Relaxed structures from a DFT study of Os on Cd's site in CdTe (F-43m)

They can include metastable forms and reference structures, such as a clean host or a free molecule. Learned potentials proposed many of the starting structures, and made any amorphous part.

A periodic cell (Cd107OsTe108, charge +2), relaxed in HSE06:
216
Lattice="0 0 19.6721 0 19.6724 0 -19.6724 0 0" pbc="T T T"
Cd 0 0 0.047
Cd -16.397 3.275 0.005
Cd -9.839 3.278 0.004
Cd -3.295 3.295 0.018
Cd -13.115 6.558 0
Cd -6.563 6.564 0.007
Cd -16.394 9.834 0.004
Cd -9.836 9.837 0.002
Cd -3.277 9.84 0.004
Cd -13.109 13.109 0.007
Cd -6.557 13.116 0
Cd -16.377 16.378 0.018
Cd -9.834 16.395 0.004
Cd -3.275 16.397 0.005
Te -18.028 1.644 1.649
Te -11.486 1.631 1.629
Te -4.918 1.635 1.637
Te -14.759 4.912 1.634
Te -8.197 4.914 1.64
Te -1.635 4.919 1.636
Te -18.04 8.186 1.629
Te -11.477 8.195 1.638
Te -4.914 8.197 1.641
Te -14.757 11.475 1.64
Te -8.195 11.477 1.638
Te -1.631 11.487 1.629
Te -18.036 14.754 1.636
Te -11.475 14.758 1.64
Te -4.912 14.76 1.635
Te -14.753 18.037 1.636
Te -8.185 18.041 1.629
Te -1.643 18.029 1.65
Cd -16.385 0 3.279
Cd -9.836 0.001 3.279
Cd -3.287 0 3.279
Cd -13.111 3.278 3.276
Cd -6.561 3.278 3.282
Cd 0 3.288 3.279
Cd -16.394 6.561 3.276
Cd -9.836 6.559 3.279
Cd -3.278 6.561 3.282
Cd -13.113 9.837 3.279
Cd -6.559 9.836 3.279
Cd 0 9.837 3.279
Cd -16.394 13.112 3.281
Cd -9.836 13.114 3.279
Cd -3.277 13.112 3.276
Cd -13.112 16.395 3.281
Cd -6.561 16.395 3.276
Cd 0 16.385 3.279
Te -14.753 1.635 4.922
Te -8.185 1.632 4.93
Te -1.643 1.644 4.909
Te -18.037 4.919 4.922
Te -11.475 4.914 4.918
Te -4.912 4.912 4.924
Te -14.757 8.197 4.918
Te -8.195 8.195 4.92
Te -1.631 8.186 4.93
Te -18.04 11.487 4.929
Te -11.477 11.477 4.92
Te -4.914 11.475 4.918
Te -14.759 14.76 4.924
Te -8.197 14.758 4.918
Te -1.635 14.754 4.922
Te -18.028 18.029 4.909
Te -11.486 18.041 4.929
Te -4.918 18.037 4.922
Cd 0 0.001 6.51
Cd -16.377 3.296 6.539
Cd -3.296 16.377 6.539
Cd -6.538 0.004 6.577
Cd -9.833 3.278 6.554
Cd -3.275 3.276 6.554
Cd -0.003 6.539 6.576
Cd -13.108 6.564 6.552
Cd -6.557 6.558 6.558
Cd -16.394 9.839 6.554
Cd -9.836 9.836 6.556
Cd -3.278 9.834 6.554
Cd -19.669 13.133 6.576
Cd -13.115 13.116 6.558
Cd -6.564 13.109 6.551
Cd -16.396 16.397 6.552
Cd -9.839 16.395 6.554
Cd -13.133 19.669 6.576
Te -18.041 1.631 8.177
Te -11.478 1.635 8.196
Te -4.874 1.636 8.241
Te -14.753 4.918 8.197
Te -8.191 4.912 8.203
Te -1.635 4.875 8.241
Te -18.037 8.194 8.196
Te -11.475 8.197 8.201
Te -4.912 8.192 8.203
Te -14.759 11.481 8.203
Te -8.197 11.475 8.201
Te -1.635 11.479 8.196
Te -18.035 14.796 8.239
Te -11.48 14.76 8.203
Te -4.918 14.754 8.197
Te -14.796 18.036 8.24
Te -8.193 18.037 8.196
Te -1.63 18.041 8.177
Cd -9.836 0 9.828
Cd -16.386 0.074 9.829
Cd -19.598 3.285 9.831
Cd -13.097 3.295 9.82
Cd -6.561 3.276 9.84
Cd -16.377 6.577 9.819
Cd -9.833 6.561 9.837
Cd -3.275 6.562 9.839
Cd -13.111 9.84 9.837
Cd -6.561 9.834 9.837
Cd 0 9.837 9.828
Cd -16.396 13.11 9.84
Cd -9.839 13.112 9.837
Cd -3.295 13.097 9.82
Cd -13.11 16.397 9.84
Cd -6.576 16.377 9.819
Cd -0.074 16.386 9.828
Cd -3.284 19.597 9.831
Te -14.735 1.631 11.485
Te -8.206 1.644 11.471
Te -18.041 4.939 11.484
Te -11.479 4.919 11.48
Te -4.874 4.875 11.479
Te -14.753 8.194 11.48
Te -8.185 8.186 11.484
Te -1.644 8.207 11.471
Te -18.028 11.466 11.472
Te -11.486 11.487 11.484
Te -4.919 11.479 11.48
Te -1.63 14.734 11.484
Te -14.796 14.797 11.479
Te -8.193 14.754 11.48
Te -11.466 18.029 11.472
Te -4.938 18.041 11.485
Te -1.467 1.468 11.648
Te -18.2 18.2 11.64
Cd -16.386 3.288 13.041
Cd -3.287 16.386 13.041
Cd -13.068 0 13.115
Cd -6.604 0.001 13.115
Cd -9.836 3.288 13.115
Cd -13.133 6.54 13.119
Cd -6.539 6.539 13.112
Cd 0 6.605 13.115
Cd -16.385 9.837 13.115
Cd -9.836 9.837 13.115
Cd -3.287 9.837 13.115
Cd -13.133 13.134 13.112
Cd -6.539 13.133 13.119
Cd 0.001 13.068 13.115
Cd -9.836 16.385 13.115
Os -19.668 19.669 13.119
Cd -3.284 3.285 13.189
Cd -16.388 16.388 13.187
Te -18.2 1.476 14.587
Te -1.475 18.2 14.587
Te -4.938 1.631 14.746
Te -1.631 4.939 14.747
Te -11.486 8.186 14.748
Te -8.186 11.487 14.748
Te -18.041 14.735 14.746
Te -14.735 18.041 14.746
Te -11.466 1.644 14.759
Te -14.796 4.876 14.752
Te -8.193 4.919 14.751
Te -18.028 8.207 14.759
Te -4.919 8.194 14.751
Te -14.753 11.479 14.751
Te -1.643 11.466 14.759
Te -11.479 14.754 14.751
Te -4.876 14.796 14.752
Te -8.206 18.029 14.759
Cd -9.836 0 16.402
Cd -3.286 0.074 16.401
Cd -13.11 3.275 16.391
Cd -6.576 3.296 16.41
Cd -0.074 3.288 16.401
Cd -16.397 6.563 16.391
Cd -9.839 6.561 16.393
Cd -3.296 6.577 16.41
Cd -13.111 9.834 16.393
Cd -6.561 9.839 16.393
Cd 0 9.837 16.403
Cd -16.377 13.097 16.41
Cd -9.834 13.112 16.393
Cd -3.275 13.11 16.391
Cd -19.6 16.387 16.4
Cd -13.097 16.378 16.41
Cd -6.563 16.397 16.391
Cd -16.388 19.6 16.4
Te -14.797 1.636 17.99
Te -8.193 1.635 18.034
Te -18.035 4.876 17.991
Te -11.481 4.912 18.028
Te -4.918 4.918 18.034
Te -14.759 8.192 18.028
Te -8.197 8.197 18.03
Te -1.635 8.194 18.034
Te -18.036 11.479 18.034
Te -11.475 11.475 18.03
Te -4.912 11.481 18.028
Te -14.753 14.754 18.034
Te -8.191 14.76 18.028
Te -1.636 14.797 17.991
Te -11.479 18.037 18.034
Te -4.875 18.036 17.991
Te -1.63 1.631 18.053
Te -18.041 18.041 18.052
Cd -13.133 0.004 19.654
Cd -19.669 6.54 19.654
Cd -0.003 13.134 19.654
Cd -6.539 19.669 19.654

A periodic cell (Cd107OsTe108, net moment 2 μB), relaxed in HSE06:
216
Lattice="0 0 19.6721 0 19.6724 0 -19.6724 0 0" pbc="T T T"
Cd -13.112 6.555 0
Cd -16.394 9.834 0.007
Cd -9.833 9.834 -0.001
Cd -13.114 13.115 0.007
Cd -6.554 13.114 -0.001
Cd -9.834 16.395 0.006
Te -18.032 1.637 1.635
Te -11.475 1.635 1.635
Te -4.905 1.634 1.625
Te -14.756 4.916 1.638
Te -8.192 4.914 1.636
Te -1.634 4.906 1.625
Te -18.04 8.186 1.632
Te -11.475 8.197 1.641
Te -4.915 8.192 1.636
Te -14.759 11.48 1.648
Te -8.197 11.477 1.641
Te -1.635 11.476 1.636
Te -18.033 14.756 1.638
Te -11.479 14.76 1.648
Te -4.915 14.757 1.638
Te -14.756 18.033 1.639
Te -8.185 18.041 1.632
Te -1.636 18.032 1.635
Cd -16.396 0 3.278
Cd -3.275 -0.002 3.276
Cd -19.67 3.276 3.276
Cd -13.114 3.274 3.278
Cd -6.549 3.271 3.269
Cd -3.271 6.55 3.269
Cd -16.395 6.559 3.279
Cd -9.833 6.555 3.276
Cd -19.667 9.841 3.283
Cd -13.115 9.839 3.282
Cd -6.555 9.834 3.276
Cd -16.398 13.124 3.29
Cd -9.838 13.117 3.282
Cd -3.274 13.115 3.278
Cd -13.123 16.399 3.29
Cd -6.558 16.396 3.279
Cd 0.001 16.397 3.278
Cd -9.84 19.667 3.282
Te -14.756 1.636 4.921
Te -8.19 1.635 4.915
Te -1.639 1.64 4.916
Te -18.033 4.915 4.918
Te -11.475 4.918 4.917
Te -4.915 4.915 4.912
Te -14.759 8.203 4.921
Te -8.197 8.198 4.918
Te -1.635 8.19 4.915
Te -18.043 11.496 4.937
Te -11.482 11.483 4.925
Te -4.918 11.476 4.917
Te -14.77 14.771 4.939
Te -8.203 14.761 4.922
Te -1.635 14.757 4.921
Te -18.035 18.035 4.921
Te -11.495 18.044 4.937
Te -4.914 18.034 4.918
Cd -6.549 0.001 6.564
Cd -0.002 0.003 6.558
Cd -16.392 3.278 6.559
Cd -9.834 3.275 6.552
Cd -3.279 3.279 6.557
Cd -0.001 6.549 6.563
Cd -13.114 6.562 6.556
Cd -6.555 6.555 6.553
Cd -16.397 9.849 6.562
Cd -9.838 9.839 6.558
Cd -3.275 9.834 6.552
Cd -13.123 13.124 6.564
Cd -6.562 13.116 6.556
Cd -19.665 13.154 6.595
Cd -16.408 16.409 6.588
Cd -9.848 16.398 6.562
Cd -3.277 16.393 6.559
Cd -13.153 19.666 6.595
Te -18.042 1.646 8.198
Te -11.475 1.636 8.194
Te -4.906 1.638 8.207
Te -14.752 4.92 8.194
Te -8.196 4.918 8.196
Te -1.638 4.907 8.207
Te -18.033 8.197 8.194
Te -11.479 8.204 8.2
Te -4.918 8.197 8.195
Te -14.769 11.495 8.21
Te -8.203 11.48 8.2
Te -1.635 11.475 8.194
Te -11.495 14.769 8.211
Te -4.919 14.753 8.195
Te -8.196 18.033 8.195
Te -1.645 18.042 8.199
Te -18.064 14.822 8.266
Te -14.822 18.065 8.267
Cd -9.835 0 9.836
Cd -13.108 3.282 9.828
Cd -6.555 3.279 9.834
Cd -16.392 6.56 9.833
Cd -9.835 6.562 9.835
Cd -3.279 6.555 9.834
Cd -13.121 9.848 9.838
Cd -6.562 9.836 9.835
Cd 0.001 9.835 9.836
Cd -16.408 13.142 9.849
Cd -9.847 13.122 9.839
Cd -3.281 13.108 9.829
Cd -13.142 16.408 9.849
Cd -6.558 16.394 9.834
Cd -16.481 0.033 9.932
Cd -3.263 0.009 9.859
Cd -0.007 3.266 9.857
Cd -0.033 16.48 9.931
Te -1.517 1.52 11.531
Te -14.741 1.648 11.482
Te -8.194 1.639 11.473
Te -18.03 4.92 11.472
Te -11.473 4.919 11.475
Te -4.886 4.886 11.478
Te -14.753 8.197 11.475
Te -8.19 8.19 11.481
Te -1.639 8.195 11.473
Te -18.033 11.474 11.476
Te -11.492 11.493 11.485
Te -4.919 11.473 11.475
Te -1.647 14.74 11.482
Te -14.813 14.813 11.504
Te -8.196 14.754 11.475
Te -11.474 18.033 11.476
Te -4.917 18.031 11.472
Te -18.222 18.221 11.695
Cd -13.107 0.002 13.118
Cd -3.223 3.225 13.088
Cd -16.397 3.276 13.109
Cd -9.833 3.278 13.113
Cd -6.538 6.538 13.106
Cd -19.667 6.558 13.11
Cd -13.118 6.553 13.114
Cd -16.393 9.835 13.114
Cd -9.841 9.841 13.11
Cd -3.278 9.833 13.112
Cd -13.147 13.148 13.11
Cd -6.552 13.119 13.114
Cd -0.002 13.106 13.118
Cd -9.835 16.394 13.114
Cd -3.275 16.397 13.109
Cd -6.556 19.668 13.11
Os -0.052 0.052 13.174
Cd -16.465 16.464 13.156
Te -18.065 1.511 14.608
Te -1.508 18.062 14.608
Te -4.895 1.624 14.736
Te -1.623 4.897 14.737
Te -11.469 1.641 14.757
Te -14.759 4.911 14.755
Te -8.184 4.909 14.751
Te -18.03 8.195 14.754
Te -11.472 8.192 14.752
Te -4.91 8.185 14.751
Te -14.751 11.474 14.753
Te -8.192 11.473 14.752
Te -1.641 11.469 14.757
Te -18.035 14.738 14.763
Te -11.474 14.752 14.752
Te -4.91 14.759 14.755
Te -14.739 18.036 14.763
Te -8.194 18.031 14.754
Cd -19.642 3.21 16.314
Cd -3.206 19.642 16.313
Cd -16.405 0.002 16.371
Cd -9.833 -0.002 16.393
Cd -13.113 3.278 16.394
Cd -6.537 3.265 16.381
Cd -3.265 6.539 16.381
Cd -16.393 6.554 16.394
Cd -9.828 6.551 16.388
Cd -19.67 9.833 16.394
Cd -13.111 9.833 16.392
Cd -6.551 9.828 16.388
Cd -16.386 13.106 16.4
Cd -9.833 13.112 16.392
Cd -3.278 13.113 16.394
Cd -13.107 16.387 16.399
Cd -6.553 16.394 16.394
Cd 0.001 16.404 16.373
Te -14.764 1.637 18.02
Te -8.183 1.635 18.026
Te -1.619 1.62 17.998
Te -18.039 4.875 17.99
Te -11.47 4.915 18.032
Te -4.908 4.909 18.025
Te -14.755 8.195 18.034
Te -8.192 8.193 18.032
Te -1.634 8.184 18.026
Te -18.033 11.472 18.036
Te -11.474 11.475 18.035
Te -4.915 11.47 18.033
Te -14.751 14.751 18.036
Te -8.195 14.756 18.034
Te -1.637 14.764 18.02
Te -18.03 18.031 18.022
Te -11.472 18.033 18.036
Te -4.873 18.04 17.988
Cd -3.261 3.261 19.645
Cd -19.662 6.531 19.647
Cd -6.529 19.662 19.646
Cd -13.122 0.001 19.665
Cd -16.394 3.277 19.666
Cd -9.828 3.271 19.668
Cd -6.55 6.55 19.666
Cd -3.271 9.829 19.669
Cd -0.001 13.122 19.665
Cd -16.395 16.395 19.668
Cd -3.277 16.395 19.666
Cd -19.666 19.667 19.664

A periodic cell (Cd107OsTe108, charge -1, net moment 3 μB), relaxed in HSE06:
216
Lattice="0 0 19.6721 0 19.6724 0 -19.6724 0 0" pbc="T T T"
Te -18.033 1.639 1.635
Te -11.478 1.637 1.635
Te -4.914 1.639 1.636
Te -14.755 4.917 1.638
Te -8.195 4.917 1.638
Te -1.638 4.916 1.636
Te -18.035 8.194 1.635
Te -11.475 8.197 1.638
Te -4.915 8.197 1.638
Te -14.755 11.477 1.638
Te -8.195 11.477 1.638
Te -1.635 11.48 1.635
Te -18.033 14.758 1.636
Te -11.475 14.756 1.638
Te -4.915 14.757 1.638
Te -14.756 18.034 1.636
Te -8.192 18.037 1.635
Te -1.637 18.035 1.634
Cd -16.398 0.001 3.278
Cd -9.835 0.001 3.278
Cd -3.272 0.001 3.278
Cd -13.117 3.276 3.278
Cd -6.553 3.275 3.278
Cd 0.001 3.274 3.278
Cd -16.397 6.555 3.278
Cd -9.835 6.556 3.278
Cd -3.274 6.555 3.278
Cd -13.116 9.837 3.278
Cd -6.554 9.837 3.278
Cd 0 9.837 3.278
Cd -16.397 13.119 3.277
Cd -9.835 13.118 3.278
Cd -3.274 13.119 3.278
Cd -13.117 16.399 3.277
Cd -6.553 16.399 3.278
Cd 0.001 16.4 3.278
Te -14.756 1.639 4.92
Te -8.192 1.637 4.921
Te -1.637 1.638 4.922
Te -18.032 4.916 4.92
Te -11.475 4.917 4.918
Te -4.915 4.916 4.919
Te -14.755 8.197 4.918
Te -8.195 8.197 4.918
Te -1.635 8.193 4.921
Te -18.035 11.479 4.921
Te -11.475 11.477 4.918
Te -4.915 11.476 4.918
Te -14.755 14.757 4.918
Te -8.195 14.756 4.918
Te -1.638 14.757 4.92
Te -18.033 18.035 4.921
Te -11.478 18.036 4.921
Te -4.914 18.034 4.92
Cd -6.543 0.005 6.57
Cd 0.002 0.001 6.577
Cd -16.404 3.269 6.57
Cd -9.835 3.276 6.56
Cd -3.276 3.277 6.568
Cd -0.004 6.545 6.57
Cd -13.118 6.555 6.56
Cd -6.554 6.556 6.559
Cd -16.397 9.837 6.56
Cd -9.835 9.837 6.559
Cd -3.274 9.837 6.56
Cd -19.667 13.129 6.569
Cd -13.116 13.118 6.559
Cd -6.553 13.12 6.56
Cd -16.395 16.396 6.567
Cd -9.835 16.399 6.56
Cd -3.267 16.406 6.57
Cd -13.127 19.669 6.569
Te -18.033 1.638 8.211
Te -11.477 1.639 8.199
Te -4.9 1.633 8.213
Te -14.755 4.917 8.197
Te -8.194 4.916 8.198
Te -1.631 4.901 8.213
Te -18.032 8.195 8.199
Te -11.475 8.197 8.198
Te -4.915 8.196 8.199
Te -14.755 11.477 8.198
Te -8.195 11.476 8.198
Te -1.638 11.479 8.199
Te -18.038 14.771 8.212
Te -11.475 14.757 8.198
Te -4.915 14.757 8.198
Te -14.769 18.04 8.212
Te -8.193 18.034 8.199
Te -1.636 18.035 8.21
Cd -9.835 0.001 9.84
Cd -13.128 3.269 9.846
Cd -6.545 3.277 9.837
Cd -16.404 6.544 9.846
Cd -3.276 6.547 9.837
Cd -9.835 6.555 9.839
Cd -13.117 9.837 9.839
Cd -6.554 9.837 9.839
Cd 0.001 9.837 9.84
Cd -16.395 13.126 9.837
Cd -9.835 13.119 9.839
Cd -3.267 13.129 9.846
Cd -13.125 16.396 9.837
Cd -6.543 16.405 9.846
Cd -3.221 0.037 9.891
Cd -0.036 3.223 9.892
Cd -19.635 16.45 9.89
Cd -16.448 19.636 9.891
Te -14.767 1.639 11.476
Te -8.192 1.638 11.476
Te -18.033 4.904 11.477
Te -11.477 4.916 11.475
Te -4.9 4.902 11.482
Te -14.756 8.195 11.475
Te -8.192 8.193 11.478
Te -1.637 8.193 11.476
Te -18.033 11.48 11.476
Te -11.478 11.48 11.478
Te -4.914 11.479 11.475
Te -14.769 14.771 11.481
Te -8.193 14.757 11.475
Te -1.636 14.769 11.476
Te -11.478 18.035 11.476
Te -4.903 18.035 11.477
Te -1.53 1.532 11.583
Te -18.139 18.14 11.58
Os -19.67 0 13.115
Cd -13.135 0.001 13.113
Cd -6.536 0.001 13.114
Cd -3.221 3.223 13.077
Cd -9.835 3.274 13.114
Cd -13.127 6.545 13.118
Cd -6.543 6.545 13.109
Cd 0.001 6.538 13.114
Cd -16.398 9.837 13.114
Cd -9.835 9.837 13.113
Cd -3.273 9.837 13.114
Cd -13.127 13.129 13.109
Cd -6.544 13.129 13.118
Cd 0.001 13.137 13.114
Cd -9.835 16.4 13.114
Cd -3.222 16.45 13.15
Cd -16.448 16.45 13.077
Cd -16.448 3.224 13.151
Te -18.138 1.535 14.647
Te -1.532 18.14 14.647
Te -14.769 4.903 14.747
Te -4.901 14.771 14.747
Te -11.478 1.639 14.752
Te -4.903 1.638 14.752
Te -8.193 4.916 14.753
Te -1.636 4.905 14.752
Te -18.033 8.194 14.752
Te -11.478 8.194 14.75
Te -4.914 8.195 14.753
Te -14.756 11.479 14.753
Te -8.192 11.48 14.75
Te -1.637 11.48 14.752
Te -18.034 14.77 14.751
Te -11.477 14.758 14.753
Te -14.768 18.036 14.751
Te -8.192 18.035 14.752
Cd -16.448 0.038 16.337
Cd -19.635 3.225 16.338
Cd -0.036 16.45 16.337
Cd -3.222 19.637 16.337
Cd -9.835 0.001 16.387
Cd -13.124 3.278 16.391
Cd -6.543 3.269 16.382
Cd -16.394 6.548 16.391
Cd -3.267 6.545 16.381
Cd -9.835 6.555 16.388
Cd -13.117 9.838 16.388
Cd -6.554 9.837 16.388
Cd 0.001 9.837 16.387
Cd -16.404 13.13 16.381
Cd -9.836 13.119 16.388
Cd -3.276 13.126 16.391
Cd -13.128 16.406 16.381
Cd -6.546 16.396 16.391
Te -14.769 1.634 18.016
Te -8.193 1.639 18.03
Te -1.636 1.638 18.018
Te -18.038 4.903 18.016
Te -11.475 4.917 18.03
Te -4.915 4.917 18.03
Te -14.755 8.197 18.03
Te -8.195 8.197 18.031
Te -1.638 8.195 18.03
Te -18.033 11.479 18.029
Te -11.475 11.477 18.03
Te -4.915 11.477 18.03
Te -14.755 14.757 18.03
Te -8.195 14.757 18.03
Te -1.632 14.771 18.016
Te -18.034 18.036 18.017
Te -11.477 18.034 18.029
Te -4.901 18.04 18.016
Cd -13.127 0.006 19.658
Cd 0.001 0.001 19.65
Cd -16.395 3.278 19.661
Cd -9.835 3.275 19.668
Cd -3.267 3.268 19.658
Cd -19.667 6.545 19.658
Cd -13.116 6.556 19.669
Cd -6.553 6.555 19.667
Cd -16.397 9.838 19.668
Cd -9.835 9.837 19.669
Cd -3.274 9.837 19.668
Cd -13.118 13.12 19.667
Cd -6.554 13.118 19.669
Cd -0.004 13.129 19.658
Cd -16.404 16.406 19.657
Cd -9.836 16.399 19.668
Cd -3.276 16.396 19.66
Cd -6.544 19.669 19.658
